Calculated properties

bare Mo(110) versus amorphous SiO2 with 4.1 F per nm², initial uptake of MoCl5 with no inhibitor, p_precursor = 10 Pa by transition-state theory on rev-vdW-DF2//r²SCAN+rVV10 (no better than guessing on published processes) (remark: this method missed its lab check on sticking probabilities; first steps on ideal surfaces, not a film's selectivity; one patch of a glass that a learned potential made; the limits are for a further step that takes 1 s or no time; the slab has a lower form; this approach missed its lab check on selectivity; uptake on Mo(110) may be too high) → lower limit of log10 of the uptake rate on Mo(110) over that on fluorinated SiO2 (250 °C) 11.5, lower limit of log10 of the uptake rate on Mo(110) over that on fluorinated SiO2 (400 °C) 10.1, lower limit of log10 of the uptake rate on Mo(110) over that on fluorinated SiO2 (550 °C) 9.1, upper limit of log10 of the uptake rate on Mo(110) over that on fluorinated SiO2 (250 °C) 15.2, upper limit of log10 of the uptake rate on Mo(110) over that on fluorinated SiO2 (400 °C) 15.8, upper limit of log10 of the uptake rate on Mo(110) over that on fluorinated SiO2 (550 °C) 16.2